## α-cristobalite SiO2(101) surface with 4.9 single silanol groups per nm², band of the O-H stretch of OH bonded to Si (one mode per cell) at the reacting site after the step O-HfCl3* + N2H4 → O-HfCl2(NHNH2)* + HCl (earlier: HfCl4 binds at O-H and loses Cl as HCl), 1.6 nm² supercell
r2SCAN+rVV10 results
remark: such values missed their lab check in r2SCAN+rVV10; the product may have lower forms
harmonic frequency: 3826 1/cm
Morse-estimated fundamental ν_01: 3640 1/cm
harmonic freq. (deuterated, H → D): 2786 1/cm

## zinc-blende Si0.5Ge0.5 in F-43m, H-P pair (H(i)–P(Ge)), an ordered alloy, charge 0, C3v symmetry, local vibrational mode: the highest of 4, mainly a stretch of Si-H
DFT (r2SCAN) results
harmonic vibrational frequency: 1855 1/cm
harmonic vibrational frequency (64-site supercell, single k-point): 1843 1/cm
harmonic frequency with the defect's H replaced by D: 1329 1/cm
harmonic vibrational frequency with silicon-30 substituted for silicon-28 at a site 1.54 Å from the defect's hydrogen atom: 1853 1/cm

## c-Si, substitutional O atom (OSi), charge +1, C2v symmetry, local vibrational mode: the highest of 2, an asymmetric Si-O-Si stretch
HSE06 at r2SCAN's lattice results
harmonic vibrational frequency (64-site supercell, single k-point): 781 1/cm

## (0001) surface of β-Si3N4 bearing 6.0 NH2 and 6.0 NH per square nanometer, band of the antisymmetric N-H stretch of weakly hydrogen-bonded NH2 bonded to Si (5 modes per cell) at the reacting site before the step N-H* + Hf(NMe2)4 → N-Hf(NMe2)3* + HNMe2, 1.5 nm² supercell
rev-vdW-DF2 results
remark: such values missed their lab check in r2SCAN+rVV10
intensity-weighted mean harmonic frequency: 3491 1/cm